DFT results

We ran DFT (r2SCAN) on monoclinic ScOF (P2<sub>1</sub>/c, #14) and found that its shear modulus is 69 GPa and its Young's modulus is 180 GPa.

We ran DFT (r2SCAN) on Sr<sub>2</sub>CuO<sub>2</sub>Br (R-3m, #166) and found that its shear modulus is 20 GPa and its Young's modulus is 54 GPa.

In the lab, CrSi2 (P6222) shows a shear modulus of 147 GPa and a Young's modulus of 354.6 GPa. When C40 CrSi2 (P6222) is calculated with DFT (r2SCAN), the shear modulus is 176 GPa and the Young's modulus is 416 GPa.

When TaON (Pca21) is calculated with DFT (r2SCAN), the shear modulus is 130 GPa and the Young's modulus is 338 GPa.

When CoRhO3 (R-3) is calculated with DFT (r2SCAN), the shear modulus is 137 GPa and the Young's modulus is 351 GPa.